Calculated properties

| Compound | Symmetry | Case | Functional | Remark | Result |
|---|---|---|---|---|---|
| wurtzite AlN | P63mc | Ca on Al's site next to O on N's site | HSE06 | - | binding energy of the complex (Fermi energy at the valence band edge, positive = bound) 0.47 eV; binding energy of the complex (Fermi energy at mid-gap, positive = bound) 1.45 eV; binding energy of the complex (Fermi energy at the conduction band edge, positive = bound) 0.53 eV; binding energy of the complex (neutral defects, positive = bound) 5.73 eV |
| (001) dicalcium manganate surface | I41/acd, tetragonal | terminated by O over Ca, from the bulk band edges | HSE06 | - | ionization energy 5.1 eV |
| cesium hexafluoroantimonate | R-3, rhombohedral | substitutional germanium on the antimony site | r²SCAN with HSE06 band edges | further charges may be stable | unpaired-electron count n_unp at a net charge of 0 1; unpaired-electron count n_unp at a net charge of -1 0.00 |
| Ba3CaSi2 (barium calcium silicide) | Ibam, orthorhombic | substitutional boron on the silicon site, in the growth that favours it most | r²SCAN with HSE06 band edges | further charges may be stable | formation energy at the VBM for charge state +3 2.36 eV; formation energy at the VBM for charge state +2 2.19 eV; formation energy at the VBM for charge state +1 2.36 eV; formation energy at the VBM for charge state 0 2.20 eV; formation energy at the VBM for charge state -1 2.59 eV |